Computed values

compound  space group  system  theory  remark  highest zone-center phonon frequency [cm-1]
TaZr3Ti2N6  P-3m1  -  PBEsol  without LO-TO splitting  559
monoclinic Ba1 Bi1 Ca1 O6 Ta1  Cm  -  HSE06  without LO-TO splitting  776
cubic P1 Rh1 Se1  P2_13  -  PET-OMAD-S (machine-learned potential)  without LO-TO splitting  375
orthorhombic Ba1 Br1 I1  Pnma  -  r2SCAN  without LO-TO splitting  122
cubic Ca1 Fe1 O3  Pm-3m  on the lattice of BaFeO3  rVV10+U  without LO-TO splitting  434
C16 Zr2Ni  I4/mcm  -  r2SCAN  without LO-TO splitting  208
MnPt2  Immm  -  PBEsol  not the ground state; without LO-TO splitting  226
Mg4LaAg  P4/mmm  on the lattice of Mg4ScAg  r2SCAN  without LO-TO splitting  287
tetragonal Ag1 C1 Lu2 Ru1  P4/mmm  -  vdW-DF2  without LO-TO splitting  656
monoclinic Ag1 Al6 Cu1 Ni4  C2/m  -  PBEsol  without LO-TO splitting  378
trigonal Ca1 Ge1 H1 In1  P3m1  -  optB88-vdW  without LO-TO splitting  1107
tetragonal Ba1 Ca1 O2  P4/mmm  -  HSE06  doubtful; without LO-TO splitting  357
1T-TaTe2  P-3m1  -  rVV10  without LO-TO splitting  202
wurtzite MgTe  P6_3mc  -  WC  without LO-TO splitting  261
Y2C electride  -  -1.6% biaxial strain in the (0001) plane  LDA  without LO-TO splitting  425
cubic Ag1 N1 Ni3  Pm-3m  -3% biaxial strain in the (001) plane  r2SCAN  without LO-TO splitting  640